Calculated properties

We ran DFT-PBEsol on La₂RhAl₄Ge₂ (I4/mmm) and found that its ΔE_f is -0.78 eV/atom.
When Cs2GeF2Br4 (I4/mmm) is calculated with DFT-HSE06, the ΔE_f is -1.78 eV/atom.